Calculated properties

Crystal, Case, Method, Remark, Oxygen-17 quadrupolar coupling C_Q [MHz]
low-density a-InGaZnO₄ (ρ = 5.53 g/cm³), "O atom (bonded to 2 In and 2 Zn at 1.91 to 2.27 Å), quenched sample no. 4, free of defects", r²SCAN with semicore states, such values missed their lab check; a learned potential made the glass, 3.47